Q: What does DFT-r2SCAN give for TaMo4 (I4/m) ((001) biaxial strain, ε = +3.6%)?
A: The volume is 16.8 Å³ per atom.

Q: What does DFT-HSE06 give for Fe3Cd (Cmmm) (remark: doubtful: a reported test of magnetic order or of stability may not show what is said of it)?
A: The maximum local spin moment is 3.196 Bohr magnetons.

Task: estimate the DFT-PBEsol result for CdHg3SSeTe2 (Amm2).
Answer: G_VRH 13.10 GPa, Hill-averaged Young's modulus 35.99 GPa, highest Γ-point phonon frequency of the simulation cell 226.8 cm^-1, ΔE_mix vs. Amm2 Hg4SSeTe2 and Amm2 Cd4SSeTe2 -1.867 meV atom⁻¹, ν_VRH 0.374 and polycrystalline longitudinal sound velocity 2.974 km s⁻¹

Task: estimate the DFT-HSE06 result for InSbSe2 (P4/mmm) (remark: doubtful).
Answer: formation energy -0.23 eV/atom

Task: estimate the DFT (LDA) result for CuCdGaS3 (Cm).
Answer: volume 19.8 Å³ per atom

Q: What does DFT-PBEsol give for RbHgScF6 (P312) (-2.4% uniaxial strain parallel to [11-20])?
A: The lowest q = 0 optical phonon frequency ν_opt (minus sign if imaginary) is 45.53 cm^-1, the average high-frequency dielectric constant is 2.261 and the static refractive index n(0) averaged over directions is 1.504.

Task: estimate the PET-MAD-S 1.6 (machine-learned potential) result for L12 AuAg3 (Pm-3m) (remark: without LO-TO splitting).
Answer: top zone-centre optical mode 152 cm^-1

Q: What does DFT-r2SCAN give for BaCa2Pb3S6 (C2/m)?
A: The static ε_r is 34.2.